Computed values

crystal, symmetry, theory, energy of mixing from SnGe2Te3 and SnGe2Se3 in the Cm structure [meV/atom]
Sn2Ge4TeSe5, P1, DFT (PBEsol), 4.524